Calculated properties

Task: estimate the DFT-r2SCAN result for Ca₂HfSnN₄ (P2/m, monoclinic).
Answer: modulus of elasticity in shear 116 GPa, Young modulus 283 GPa, transverse contraction ratio 0.22, crystal density 6.87 g/cm^3, inverse volume compressibility 166 GPa and Ranganathan–Ostoja-Starzewski anisotropy index 0.08

Q: What does DFT-r2SCAN give for CaHf(AsO₄)₂ (C2/m, monoclinic)?
A: The Bader volume averaged over Ca sites is 12.7 Å³, the Bader volume averaged over Hf sites is 9.9 Å³, the Bader volume averaged over As sites is 7.8 Å³ and the Bader volume averaged over O sites is 16.2 Å³.

Task: estimate the DFT-r2SCAN result for TiMnAl₂ (P4/mmm, tetragonal).
Answer: d ln M/d ln V 1.48 and inverse volume compressibility 97.0 GPa

Q: What does r2SCAN+U give for FeAlF6 (P-31c)?
A: The energy of the next same-spin conduction band above the lowest conduction band is 0.00 eV, the hole eff. mass is 18 m₀, the m*_DOS,h is 16 m₀, the valence-band effective DOS at 300 K is 1.5e+21 per cm³ and the E(VB) − E(VB−1) in the spin channel of the valence-band maximum is 0.00 eV.

Task: estimate the DFT-r2SCAN result for KTaSiO₅ (C2/c, monoclinic).
Answer: cohesive energy per atom with spin-orbit coupling (SOC) 6.33 eV atom⁻¹

Task: estimate the r2SCAN+rVV10 shifted to the HSE06 gap result for tin sesquiselenide (Sn₂Se₃) (Pnma, orthorhombic).
Answer: static refractive index n(0) 3.30, ion-clamped dielectric constant 10.9, 589 nm refractive index 4.35, long-wavelength refractive-index anisotropy 0.245, Δn at 589 nm 0.572 and E_onset (direct absorption, α = 1/μm) 1.29 eV

Task: estimate the DFT-r2SCAN result for Rb2YNpO6 (Fm-3m).
Answer: modulus of elasticity in shear 64.5 GPa, Young modulus 163 GPa, transverse contraction ratio 0.26, crystal density 6.20 g/cm^3, inverse volume compressibility 113 GPa and Ranganathan–Ostoja-Starzewski anisotropy index 0.33

Q: What does DFT-r2SCAN give for CoGa₃ (P4₂/mnm, tetragonal)?
A: The second-order elastic constant C11 is 225 GPa, the second-order elastic constant C12 is 66.0 GPa, the second-order elastic constant C13 is 74.1 GPa, the second-order elastic constant C33 is 155 GPa, the second-order elastic constant C44 is 77.2 GPa and the second-order elastic constant C66 is 74.5 GPa.

Task: estimate the DFT-r2SCAN result for SrCu₃Se₃ (R3̄, rhombohedral).
Answer: formation enthalpy -0.76 eV atom⁻¹

Task: estimate the r2SCAN+rVV10 result for La6AgTe8 (R-3).
Answer: Drude plasma energy ħΩ_p 1.66 eV, rms electron group velocity at EF 2.80 ×10⁵ m/s, resistivity–mean free path product (ρλ) 53.8 ×10⁻¹⁶ Ω m², minimum plasma frequency 1.41 eV, largest principal value of ωp 2.07 eV and electrical resistivity times electron mean free path (ρ·λ) for transport along the best axis 39.7 ×10⁻¹⁶ Ω m²

Q: What does DFT-r2SCAN give for Mg2Cu2In (P4/mbm) (remark: metallic, and in good metals electrons carry most of the heat)?
A: The ratio of bulk to shear moduli (K/G) is 1.89, the longitudinal elastic wave velocity (vl) is 4.65 km s⁻¹, the transverse acoustic velocity is 2.59 km s⁻¹, the mean acoustic wave velocity is 2.88 km s⁻¹, the Debye temp. is 333 K and the lower limit of lattice thermal conductivity is 0.82 W m-1 K-1.

Task: estimate the DFT-r2SCAN result for Ta₆W₅Ir (Immm, orthorhombic).
Answer: Im ε_inter at ħω = 3 eV 18 and Im ε_inter at ħω = 5 eV 18

Task: estimate the r2SCAN+rVV10 result for C₁₆H₁₈N₄O₄ (P1̄, triclinic).
Answer: first-neighbor distance r(H–O) 1.03 Å, first-neighbor distance r(C–H) 1.08 Å, first-neighbor distance r(C–O) 1.22 Å, first-neighbor distance r(N–N) 1.26 Å, first-neighbor distance r(C–N) 1.33 Å and first-neighbor distance r(C–C) 1.38 Å

Task: estimate the DFT-r2SCAN result for SrVNiAs₂ (I4̄m2, tetragonal).
Answer: d ln M/d ln V 1.29 and inverse volume compressibility 68.9 GPa

Q: What does DFT-r2SCAN give for AgGa₂Al₂ (R3̄m, rhombohedral)?
A: The 4d-projected electron count per Ag site in the occupied bands is 9.8, the EF-referenced center of mass of the occupied Ag 4d partial DOS is -5.72 eV, the 4s-projected electron count per Ga site in the occupied bands is 1.2, the EF-referenced center of mass of the occupied Ga 4s partial DOS is -5.17 eV, the 4p-projected electron count per Ga site in the occupied bands is 1.8 and the EF-referenced center of mass of the occupied Ga 4p partial DOS is -4.66 eV.

Q: What does r2SCAN+U give for CaLa₂Mn₃O₉ (P3̄c1, trigonal)?
A: The formation enthalpy is -2.88 eV atom⁻¹.